DFT results

Task: estimate the HSE06 result for C10H7Br5O2 [Cc].
Answer: calculated min. direct gap 4.30 eV and calculated SOC-corrected band gap 4.17 eV

Q: What does r2SCAN+rVV10 give for Rb₆O₂BrCl [Cmmm, #65]?
A: The calculated min. direct gap is 0.96 eV.

Task: estimate the HSE06 result for Ba₂Ta₂TeO₁₀ [Pbca, #61].
Answer: calculated min. direct gap 5.05 eV, calculated SOC-corrected band gap 5.03 eV and calculated direct band gap with SOC 5.05 eV

Q: What does HSE06 give for Ba₃V₄(PO₄)₆ [P2₁, #4]?
A: The calculated min. direct gap is 3.09 eV.